First-principles data

## the gas-phase dissociation SiMe3F⁺ → SiMe2F + CH3⁺
ωB97M-V//ωB97X-D3(BJ) results
remark: not checked against measurements
energy of dissociation at 0 K: 4.03 eV

## pristine Mo(110), surface Mo atom (bonded to 10 Mo, and to Br of the adsorbate; level with the adsorbate-free surface's top heavy atom; one of 6 alike) beside reacted Br2 (split into 2 × Br (on Mo)), coverage 0.89 per nm²
PBEsol ΔSCF on r2SCAN+rVV10 geometries results
remark: other products may be lower
molybdenum 3d5/2 electron binding energy below the Fermi level after calibration against a single experimental peak: 227.71 eV
Mo 3d5/2 binding energy shift relative to the substrate peak: -0.19 eV